First-principles data

Within LDA, Al₄PAs₂Sb (I-42m, #121) is found to have a computed direct band gap of 1.098 eV.

Pb₂S₃ (R-3m, #166) (with the lattice vectors of Sn₂S₃) was studied in HISS+SOC, where its computed band-gap energy equals 0.0 eV.

Mg₂Na₂AsSb (P4mm, #99) was studied in PBEsol, where its elastic-constant Debye temperature T_D equals 270.9 K.

Within SCAN, Au₅Sc (F-43m, #216) is found to have an average volume per atom of 18 Å³/atom.